First-principles data

formula	symmetry	system	theory	enthalpy of formation [eV/atom]
Co₂Al	Pnma	spin polarization neglected	r2SCAN	-0.1
Cr₄Si₃	P3̄1m	-	r2SCAN	-0.1
YMnNiSi2	P4/nmm	-	r2SCAN	-0.8
aluminum monofluoride	I4mm	-	r2SCAN	-2.2